Calculated properties

When ordered AlSe0.5S0.5 in P2/m, #10 is calculated with G₀W₀@r²SCAN, the calculated E_g^QP (G₀W₀) is 2.60 eV.

We ran G₀W₀@r²SCAN on IrB3S3 in Cmc21 and found that its calculated E_g^QP (G₀W₀) is 3.33 eV.

We ran G₀W₀@r²SCAN on WMo2O9 in P2_1/m, #11 and found that its calculated E_g^QP (G₀W₀) is 3.33 eV.

We ran G₀W₀@r²SCAN on CsSbO3 in R-3 and found that its calculated E_g^QP (G₀W₀) is 4.88 eV.

We ran G₀W₀@r²SCAN on CsPb2Cl9 in P6_3/mmc, #194 and found that its calculated E_g^QP (G₀W₀) is 3.44 eV.

When Li2PbZnO4 in P2/m, #10 is calculated with G₀W₀@r²SCAN, the calculated E_g^QP (G₀W₀) is 3.06 eV.

We ran G₀W₀@r²SCAN on InSbO4 in I4_1md, #109 and found that its calculated E_g^QP (G₀W₀) is 2.70 eV.

We ran G₀W₀@r²SCAN on Tl(BF4)F2 in Pnma, #62 and found that its calculated E_g^QP (G₀W₀) is 6.29 eV.